Q: What does binary-encounter-Bethe (BEB) theory on Hartree-Fock orbitals with an ωB97M-V threshold give for gaseous VEt4 (name: tetraethylvanadium) (remark: not checked against measurements)?
A: The total electron impact ionisation cross-section at 8 eV is 0.0926 Å², the total electron impact ionisation cross-section at 10 eV is 0.292 Å², the total electron impact ionisation cross-section at 12 eV is 1.14 Å², the total electron impact ionisation cross-section at 15 eV is 3.29 Å², the total electron impact ionisation cross-section at 20 eV is 9.11 Å² and the total electron impact ionisation cross-section at 30 eV is 17.6 Å².

Q: What does binary-encounter-Bethe (BEB) theory on Hartree-Fock orbitals with an ωB97M-V threshold give for gaseous Co(acac)(CO) (name: (acetylacetonato)(carbonyl)cobalt) (remark: not checked against measurements)?
A: The total electron impact ionisation cross-section at 8 eV is 0.0112 Å², the total electron impact ionisation cross-section at 10 eV is 0.268 Å², the total electron impact ionisation cross-section at 12 eV is 0.756 Å², the total electron impact ionisation cross-section at 15 eV is 1.78 Å², the total electron impact ionisation cross-section at 20 eV is 4.91 Å² and the total electron impact ionisation cross-section at 30 eV is 10.7 Å².